SrRhSn2 [Cmcm, orthorhombic] / DFT-r2SCAN / enthalpy of formation -0.68 eV per atom